- WMoS2Se2 in Cm, sheet, 2 layers: MACE-MPA-0+D3(BJ) (machine-learned potential) cleaving energy 0.51 J/m²
- Ga2SeS in P-3m1, sheet, 2 layers: PBE+D3(BJ) cleaving energy 0.32 J/m²
- S3Sb2 in #166, free-standing 2D crystal, layer number N = 1: PBE+D3 cleaving energy 0.38 J/m²
- CdCl2 in #166, free-standing 2D crystal, layer number N = 1: PBE+D3(BJ) cleaving energy 0.19 J/m²
- 2H-MoTe2 in P63/mmc, sheet, 2 layers: rev-vdW-DF2 cleaving energy 0.38 J/m²
- Hf2ZrTiS8 in P2/m, sheet, 2 layers: PBE+D3(BJ) cleaving energy 0.45 J/m²
- ClCuPSb in #156, free-standing 2D crystal, layer number N = 1: DFT (LDA) cleaving energy 0.38 J/m²
- Mo2S4Se2W in #8, free-standing 2D crystal, layer number N = 1: SevenNet-l3i5+D3(BJ) (machine-learned potential) cleaving energy 0.55 J/m²
- CdI2-type O2Pt, free-standing 2D crystal, 4 monolayers: PET-MAD-S 1.6+D3(BJ) (machine-learned potential) cleaving energy 0.45 J/m²
- CdI2-type HfS2, free-standing 2D crystal, 4 monolayers: PBE+D3(BJ) cleaving energy 0.43 J/m²
- MoSe4W in #51, free-standing 2D crystal, layer number N = 1: PET-OMat-S+D3(BJ) (machine-learned potential) cleaving energy 0.55 J/m²
- SSeSn in #186, free-standing 2D crystal, 2 monolayers: rev-vdW-DF2 cleaving energy 0.30 J/m²
- SeTeZr in #156, free-standing 2D crystal, 3 monolayers: PBE+D3(BJ) cleaving energy 0.51 J/m²
- MoReSe4 in Pmma, sheet, 1 layer: PBE+D3(BJ) cleaving energy 0.61 J/m²
- γ-GaSe, free-standing 2D crystal, 4 monolayers: PBE+D3(BJ) cleaving energy 0.31 J/m²
- BiSb3SeTe5 in #8, free-standing 2D crystal, layer number N = 1: PBE+D3(BJ) cleaving energy 0.45 J/m²